First-principles data

compound & space group & case & theory & remark & result \\
\hline
ZnPbSSe & P3m1, No. 156 & - & rev-vdW-DF2 & - & E$_{f}$ -0.52 eV/atom \\
ordered MoSe$_{0.25}$Te$_{1.75}$ & Pm, No. 6 & biaxially strained by -2.4% in the (001) plane & SCAN & doubtful & directionally averaged hole effective mass (harmonic mean) 0.770 m_0 \\